We ran PBEsol on cubic SrWO3 and found that its formation energy from the elements is -2.5 eV/atom.
When MnFe2Pd4Ni5 (space group Pmm2) (+2% biaxial strain in the (001) plane) is calculated with LDA, the density of states within about 0.4 eV of the Fermi energy is 1.016 states/eV per atom, the spin polarization near the Fermi level is -37.12 % and the maximum local spin moment is 3.372 Bohr magnetons.
When R8 silicon (+1% biaxial strain in the (0001) plane) is calculated with SevenNet-0 (machine-learned potential) (remark: without LO-TO splitting), the ω_max(Γ) is 332 1/cm. In the lab, unstrained Si (diamond, Fd-3m) shows a highest zone-centre phonon of 521 cm⁻¹ (Raman scattering).
We ran PBE on AlP (space group R-3m) and found that its theoretical energy gap is 0.7 eV. Experiment gives AlP (phase not stated) a band gap of 2.45 eV (approximate).
When tungsten pentoxide (space group Cmmm) (+1% biaxial strain in the (001) plane) is calculated with optB88-vdW, the density of states within about 0.2 eV of the Fermi energy is 0.271 states/eV per atom, the strain-induced change in total energy is 4.144 meV per atom and the average in-plane stress (tensile positive) is 4.841 GPa.
When La2FeAlO6 (space group R-3) is calculated with PET-OMat-S (machine-learned potential), the incompressibility is 63 GPa.
We ran r2SCAN on PbGe7 (space group P3m1) and found that its density of states within about 0.2 eV of the Fermi energy is 0.112 states/eV per atom.
When GeSn2N4 (space group Pm) (at 6 GPa) is calculated with PBE, the electron effective mass is 0.18 m_e.
We ran PBE on Ba2LaTaO6 (space group C2/m) (remark: doubtful) and found that its electron effective mass is 0.79 m_e.
We ran PET-OMat-S (machine-learned potential) on ordered TiSSe0.75Te0.25 (space group P3m1) (remark: doubtful: it includes the strain energy of another functional's geometry) and found that its formation energy from the elements is -1.0 eV/atom.
When LuGaO3 (space group P6_3/mmc) (-0.5% biaxial strain in the (0001) plane) is calculated with PET-OMAD-S (machine-learned potential), the wavenumber of the lowest-lying optical phonon at the Brillouin zone centre (negative if imaginary) is 64.70 1/cm.
When double perovskite LiLa2RuO6 (-1.5% uniaxial strain along [010]) is calculated with PBE (remark: not the ground state), the distance from Ru to its farthest first-shell neighbor is 1.974 Å and the mean strain normal to the load axis is 0.421 %.
When Sc2YAlO6 (space group P-6m2) (on the lattice of Sc2InAlO6) is calculated with HSE06, the theoretical energy gap is 5.1 eV.
We ran PBEsol on CrMoC2 (space group P4/mmm) and found that its wavenumber of the lowest-lying optical phonon at the Brillouin zone centre (negative if imaginary) is 170.1 1/cm.
We ran GW (G0W0 from LDA) on Sr3O2Se (space group P-3m1) (on the lattice of Sr3O2S) and found that its theoretical direct gap Eg,dir is 3.254 eV.
When lonsdaleite germanium (+1.6% uniaxial strain along [11-20]) is calculated with PBE, the wavenumber of the lowest-lying optical phonon at the Brillouin zone centre (negative if imaginary) is 51.41 1/cm.